| Compound | Symmetry | Case | experimental value | Functional | Remark | Result |
|---|---|---|---|---|---|---|
| Nb2SSeTe2 | P3m1 | +1% biaxial strain in the (0001) plane, other dimensions held | - | DFT-HSE06 | - | density of states within about 0.4 eV of the Fermi level 0.653 states/eV per atom |
| Co4Cu | I4/m | - | - | DFT (LDA) | doubtful: it includes the strain energy of another functional's geometry | formation energy 0.1 eV/atom |
| rhombohedral graphite (carbon) | - | uniaxial strain ∥ [1-100]: -1.2% | unstrained C (diamond, Fd-3m): band gap 5.48 eV (0 K) | DFT (LDA) | - | computed band gap 0.0 eV |
| Cr2SbTe6 | P-31m, no. 162 | - | - | r2SCAN+rVV10 | - | volume 28 Å³/atom |
| K2Ga3 | I4/mmm | - | - | DFT-PBEsol | doubtful: the gap is so narrow that the bands may be inverted | hole mass (harmonic mean over directions) 0.711 m_e |
| rubidium nickel hydride (Rb3NiH6) | Fm-3m, no. 225 | - | - | DFT-r2SCAN | - | bulk modulus 21 GPa |
| MgCd3S2Te2 | R3m, no. 160 | - | - | DFT-r2SCAN | - | hole mass (harmonic mean over directions) 0.320 m_e; shear modulus (Hill average) 15.36 GPa; Young's modulus (Hill average) 41.56 GPa; elastic constant C11 71.93 GPa; elastic constant C12 35.21 GPa |
| Au-Cu-Ni-Bi compound Au2Cu3NiBi2 | Amm2, no. 38 | - | - | r2SCAN+rVV10 | - | formation energy 0.2 eV/atom |
| delafossite CuGaO2 | R-3m, no. 166 | - | - | RPA@r2SCAN | - | formation energy -1.6 eV/atom |
| GaAl5In2Te4S4 | Cm, no. 8 | +3.6% biaxial (100) strain at constant perpendicular cell length | - | HSE06+D3 | - | computed smallest direct gap 0.968 eV; energy relative to the unstrained cell 20.56 meV/atom; mean in-plane stress, positive in tension 3.149 GPa |
| La8P4Se2S | C2/m | - | - | DFT-r2SCAN | - | lattice constant a 12.04 Å; lattice constant b 12.07 Å; lattice constant c 8.529 Å; density 5.390 g/cm³; mean distance to the nearest neighbour 2.982 Å; β of the conventional cell 134.9 ° |
| strontium aluminum telluride (Sr2Al2Te5) | P-3m1, no. 164 | - | - | DFT-r2SCAN | doubtful: it includes the strain energy of another functional's geometry | formation energy -1.1 eV/atom |